Simulation summary

According to PBEsol on HSE06 bands with spin–orbit coupling, cubic LiTaRuGe (space group #216) has an electron mobility averaged over all directions at 300 K of 343.6 cm²/Vs and a p-type carrier mobility at 300 K (orientational average) of 150.0 cm²/Vs.
According to PBEsol on HSE06 bands with spin–orbit coupling, orthorhombic Sc₂InAlN₄ (space group #65) has an electron mobility averaged over all directions at 300 K of 302.1 cm²/Vs.